Computed values

## reaction AlH(hfac)* → Al(hfac)* + H* on Ir(111), hfac: hexafluoroacetylacetonate
r2SCAN+rVV10//rev-vdW-DF2 results
remark: the same calculation in rev-vdW-DF2 missed its lab check; a bond is so stretched that an adsorbate may be little more than its pieces; no saddle was found on the path
energy of the proposed path's top above the adsorbed reactant: 0.15 eV

## the reaction SiBrI2* → SiBrI* + I* on Si-terminated ZrSi2(021) (axes c < a < b)
optB88-vdW//rev-vdW-DF2 results
remark: the same calculation in rev-vdW-DF2 missed its lab check; no saddle, as the path falls straight to the products; the top lies below the separated reactants or products
energy of the proposed path's top above the adsorbed reactant: -0.01 eV

## Al(CH3)2(Cp)* → Al(CH3)(Cp)* + CH₃* on the Al/Ru-terminated RuAl(110) surface
RPBE//rev-vdW-DF2 results
remark: an adsorbate's ring lies on the surface, and has nearly left its metal; no saddle was found on the path; the top lies below the separated reactants or products
energy of the proposed path's top above the adsorbed reactant: -0.07 eV

## bond scission in Ta(CH₃)₃Cl₂* yielding Ta(CH₃)₃Cl* + Cl* on Si-terminated TaSi₂(101̄2) after adsorption of an additional 11.8 Si atoms nm⁻², cell cross-section 1.53 nm^2
rev-vdW-DF2 results
remark: this method missed its lab check on clean surfaces' barriers; no saddle, as the path falls straight to the products; the top lies below the separated reactants or products
energy of the proposed path's top above the adsorbed reactant: -0.06 eV
energy of the proposed path's top relative to the gas-phase reactant: -0.80 eV

## Mo–(CH₃)₃CN bond scission in surface-bound Mo((CH₃)₃CN)2Cl₂, yielding Mo((CH₃)₃CN)Cl₂* and (CH₃)₃CN*, on a (110) molybdenum surface with 14.3 coadsorbed Zn atoms per nm², cell cross-section 1.75 nm^2
r2SCAN+rVV10//rev-vdW-DF2 results
remark: the same calculation in rev-vdW-DF2 missed its lab check on clean surfaces' barriers; an adsorbed state may be short-lived; the barrier may be far too high, as the top wasn't joined to the reactant; no saddle, as the path falls straight to the products
energy of the proposed path's top above the adsorbed reactant: 1.06 eV

## bond-breaking step that turns adsorbed SiClI into adsorbed SiI plus chlorine adatom on Si/Ti-terminated Ti₅Si₃(0001)
r2SCAN+rVV10//rev-vdW-DF2 results
remark: the same calculation in rev-vdW-DF2 missed its lab check; run without spin, with rev-vdW-DF2's change with spin added; the program warned about an electronic state; no saddle, and the path may rise further
energy of the proposed path's top above the adsorbed reactant: 0.29 eV

## reaction Mo(C6H6)2* → Mo(cyclo[CCHCHCHCHCH])(C6H6)* + H* on Si-terminated tetragonal MoSi2(112)
RPBE//rev-vdW-DF2 results
remark: the barrier may be too low, as DFT didn't follow the whole path; the barrier may be far too high, as the top wasn't joined to the reactant; no saddle, as the path falls straight to the products; the reactant is unbound in this method, so this means little
energy of the proposed path's top above the adsorbed reactant: 0.61 eV

## O₃(ads) → O₂(ads) + O(ads) on Ru(101̄5) with 2.2 nm⁻² of preadsorbed trimethylenemethane, 1.35 nm² cell, tmm: trimethylenemethane
rev-vdW-DF2 results
remark: this method missed its lab check on clean surfaces' barriers; an adsorbed state may be short-lived; it may split as it lands; the layer has a lower arrangement that the search missed; the layer rearranges into a higher form than its reference, and a lower one may exist; the search may have missed a lower arrangement of the layer; the barrier may be far too high, as the top wasn't joined to the reactant; no saddle, as the path falls straight to the products; further bonds break past the saddle
energy of the proposed path's top above the adsorbed reactant: 0.62 eV

## reaction Ir(CH₂CHCH₂)* → Ir* + CH₂CHCH₂* on Si-terminated IrSi(011) (axes b < a < c) precovered with 15.3 Si per nm², cell cross-section 1.57 nm^2
RPBE//rev-vdW-DF2 results
remark: the surface itself rearranges; an adsorbed state may be short-lived; the layer is metastable; no saddle was found on the path; the top lies below the separated reactants or products
energy of the proposed path's top above the adsorbed reactant: 0.33 eV
energy of the proposed path's top above the separately adsorbed products: -0.12 eV

## bond-breaking step RhCl(CO)₂* → Rh(CO)₂* + Cl* on chlorine-precovered rhodium (211), 5.6 Cl nm⁻², cell cross-section 1.07 nm^2
rev-vdW-DF2 results
remark: this method missed its lab check on clean surfaces' barriers; the layer rearranges into a higher form than its reference, and a lower one may exist; no saddle, and the path may rise further
energy of the proposed path's top above the adsorbed reactant: 0.29 eV

## reaction AlH(CH3)2* → Al(CH3)2* + H* on Al-terminated γ-TiAl(110) precovered with 3.7 CH3CH(CH3)O per nm², cell cross-section 1.37 nm^2
RPBE//rev-vdW-DF2 results
remark: an adsorbed state may be short-lived; the layer rearranges into a higher form than its reference, and a lower one may exist; the search may have missed a lower arrangement of the layer; the barrier may be far too high, as the top wasn't joined to the reactant; no saddle, as the path falls straight to the products; further bonds break past the saddle
energy of the proposed path's top above the adsorbed reactant: 0.84 eV